| crystal | case | functional | remark | result |
|---|---|---|---|---|
| F2 adsorbed on the clean Al(111) surface | coverage 0.91 per nm², reacted: split into 2 × F (on Al), 1 F-F bond opened | r²SCAN+rVV10 | some Bader basins are ill defined | net Bader charge on the adsorbate's original atoms -1.82 e |
| HBr on clean ZrN(100) | coverage 0.73 per nm², reacted: split into Br (on Zr) and H (on Zr), 1 Br-H bond opened | r²SCAN+rVV10 | the program warned about an electronic state | net Bader charge on the adsorbate's original atoms -1.35 e; work function change on adsorption 1.25 eV |
| H2O on clean 4H-SiC(11-20) | coverage 0.93 per nm², reacted: split into OH (on Si) and H (on C), 1 O-H bond opened | r²SCAN+rVV10 | - | net Bader charge on the adsorbate's original atoms -0.75 e; vacuum level shift on adsorption 0.03 eV |